DFT results

formula & symmetry & case & theory & remark & result \\
\hline
Sr$_2$CP$_2$BrI & Cm, #8 & - & PBEsol & - & mean electron effective mass 1.72 m_e \\
YSnN$_2$ & R$\bar{3}$m, #166 & - & r²SCAN & - & density 6.709 g/cm³; mean distance to the nearest neighbour 2.424 Å; lattice constant a 3.452 Å; lattice constant c 16.95 Å; mean distance from the Sn site to its 6 nearest neighbours 2.482 Å \\
Ga4AlAs3N2 & C2 & at 8 GPa & PBEsol & - & lowest optical phonon at the zone centre (negative if imaginary) 98.34 cm⁻¹ \\
HfZrTi$_2$Ta$_4$Ge$_4$ & Amm2, #38 & - & MACE-MPA-0 (machine-learned potential) & - & formation energy -0.51 eV/atom \\
Na3LiH4S4 & P1 & - & EV93 & - & mean electron effective mass 0.52 m_e \\
Y$_2$Sc$_2$Ge$_2$N & I4/mmm, #139 & - & HSE06 & - & formation energy -1.33 eV/atom \\
Hf$_2$VSe$_4$Te$_2$ & P3m1, #156 & cell parameters taken from Hf$_2$SnSe$_4$Te$_2$ & rVV10 & - & mean distance to the nearest neighbour 2.723 Å; mean distance from the V site to its 6 nearest neighbours 2.708 Å \\
Ga$_5$AlN$_2$P$_4$ & P3m1, #156 & under biaxial strain of -0.8% in the (11$\bar{2}$0) plane & r²SCAN & without LO-TO splitting & highest zone-center phonon frequency 648 cm-1 \\